the (110) O7Sr2Ta2 surface (C2/m) (thickness t = 5.6 Å) was studied in DFT-HSE06, where its computed band gap equals 5.27 eV. As measured, bulk O7Sr2Ta2 (Cmcm) has a band gap of 4.6 eV (powder).

The (11-20) surface of MoPd3 (R-3m) (11.0 Å film) was studied in DFT-HSE06, where its computed band gap equals 0.00 eV.

The (110) surface of HfNbMn2 (Fm-3m) (8.7 Å film) was studied in HISS, where its computed band gap equals 0.00 eV.

Sb2Se2Te (Cm) was studied in HSEsol, where its computed band gap equals 0.64 eV.

CoNiW2P4 (P-3m1) was studied in DFT-HSE06, where its computed band gap equals 0.00 eV.

Within DFT-HSE06, the (11-20) GePb4Te5 surface (R-3m) (thickness t = 6.7 Å) is found to have a computed band gap of 0.19 eV.

Within HSE03, the (11-20) surface of InGa2AlO6 (R-3) (10.3 Å film) is found to have a computed band gap of 3.57 eV.

Within DFT-HSE06, the (010) AsIn5N2Sb2 surface (Cm) (thickness t = 4.0 Å) is found to have a computed band gap of 2.12 eV.

The (100) surface of V5Mo2 (C2/m) (13.4 Å film) was studied in DFT-HSE06, where its computed band gap equals 0.00 eV.

The (11-20) surface of InGa2AlP4 (P3m1) (5.9 Å film) was studied in HISS, where its computed band gap equals 2.09 eV.

Li4ZrTiO6 (C2) was studied in GW (G0W0@PBEsol), where its computed band gap equals 4.96 eV.

Hf4Ir4MoW3Zr4 (P-43m) was studied in DFT (LDA), where its computed band gap equals 0.00 eV.

Ca2SF2 (I4/mmm) was studied in mBEEF, where its computed band gap equals 4.02 eV.

Within DFT-HSE06, the (10-11) surface of Sc4S (R-3m) (5.8 Å film) is found to have a computed band gap of 0.00 eV.

the (110) Br6CrCs2K surface (Fm-3m) (thickness t = 7.9 Å) was studied in DFT-HSE06, where its computed band gap equals 3.00 eV.

Within DFT-HSE06, the (001) InO4V-V surface (thickness t = 7.4 Å) is found to have a computed band gap of 3.06 eV.